Within AM05, BaPb2Te3 (space group P-3m1) (-1% biaxial strain in the (0001) plane) is found to have a hole mass (harmonic mean over directions) of 0.265 m_e, an energy relative to the unstrained cell of 1.227 meV/atom and a mean in-plane stress, positive in tension of -0.499 GPa. Within optB86b-vdW, Li4CoSn2S7 (space group C2, No. 5) (remark: doubtful: the result may owe much to the strain of another method's geometry) is found to have a hole mass (harmonic mean over directions) of 4.256 m_e. Zn8S6TeSe (space group Pm, No. 6) was studied in PBEsol, where its hole mass (harmonic mean over directions) equals 0.390 m_e and its median energy of the optical transitions equals 5.687 eV. Within LDA, CIN (space group P4/nmm, No. 129) (on the lattice of CBrN) is found to have a hole mass (harmonic mean over directions) of 0.979 m_e. Within MGGAC, SrCaAl2O5 (space group Cm, No. 8) (remark: doubtful) is found to have a hole mass (harmonic mean over directions) of 1.385 m_e. Within PBEsol, Sc2YAlO6 (space group R-3, No. 148) (remark: doubtful) is found to have a hole mass (harmonic mean over directions) of 1.445 m_e. MgGaSiN3 (space group Cc, No. 9) (-1% biaxial strain in the (001) plane) was studied in PBEsol (remark: doubtful), where its hole mass (harmonic mean over directions) equals 1.308 m_e. YbAsO4 (space group I41/amd) (+1.5% uniaxial strain along [001]) was studied in r2SCAN (remark: doubtful), where its hole mass (harmonic mean over directions) equals 2.674 m_e. KLaTi2O6 (space group Amm2, No. 38) was studied in PBEsol (remark: doubtful), where its hole mass (harmonic mean over directions) equals 1.367 m_e. C16H22S8 (space group P-1, No. 2) was studied in rVV10 (remark: doubtful), where its hole mass (harmonic mean over directions) equals 3.806 m_e. Within r2SCAN, Ag2CdZn3Ga2S8 (space group P1) (+1.5% uniaxial strain along [010]) is found to have a hole mass (harmonic mean over directions) of 0.533 m_e, an energy relative to the unstrained cell of 0.958 meV/atom and a uniaxial stress, positive in tension of 1.039 GPa. Within r²SCAN+rVV10, C13H12Cl2N2OZn (space group P-1) (at 2 GPa) (remark: doubtful) is found to have a hole mass (harmonic mean over directions) of 5.829 m_e. Cd6MgZnS6Se2 (space group Fmm2, No. 42) was studied in PBEsol, where its hole mass (harmonic mean over directions) equals 0.315 m_e. C2H4P4 (space group Cc, No. 9) was studied in r²SCAN+D3(BJ), where its hole mass (harmonic mean over directions) equals 1.192 m_e. PbZn7O8 (space group P3m1, No. 156) (+1.5% biaxial strain in the (0001) plane) was studied in r2SCAN, where its hole mass (harmonic mean over directions) equals 2.227 m_e, its energy relative to the unstrained cell equals 3.373 meV/atom and its mean in-plane stress, positive in tension equals 2.895 GPa. C7H6P2 (space group P21, No. 4) was studied in r²SCAN+rVV10 (remark: doubtful), where its hole mass (harmonic mean over directions) equals 3.937 m_e. Within r²SCAN+D3(BJ), C6H2Cl2O4 (space group P21/c, No. 14) (+2% biaxial strain in the (001) plane) is found to have a hole mass (harmonic mean over directions) of 3.022 m_e, an energy relative to the unstrained cell of 0.835 meV/atom and a mean in-plane stress, positive in tension of 0.513 GPa. Within LDA, thortveitite-type magnesium pyroarsenate (space group C2/m, No. 12) (remark: doubtful) is found to have a hole mass (harmonic mean over directions) of 1.320 m_e. Ag6SbPS6 (space group R3) was studied in rSCAN, where its hole mass (harmonic mean over directions) equals 0.575 m_e. RbLiGeF6 (space group P312) was studied in rSCAN (remark: doubtful), where its hole mass (harmonic mean over directions) equals 8.926 m_e. Within GLLB-SC, MgGa2SnN4 (space group Pmm2, No. 25) (remark: doubtful) is found to have a hole mass (harmonic mean over directions) of 1.738 m_e. Within PBEsol, AuC2N3 (space group Cmcm, No. 63) (remark: doubtful) is found to have a hole mass (harmonic mean over directions) of 0.716 m_e. Within rev-vdW-DF2, BaB2O3F2 (space group P31m, No. 157) is found to have a hole mass (harmonic mean over directions) of 1.913 m_e. cinnabar-type mercury oxide (+1.5% biaxial strain in the (10-10) plane, other dimensions held) was studied in rev-vdW-DF2 (remark: doubtful), where its hole mass (harmonic mean over directions) equals 1.767 m_e.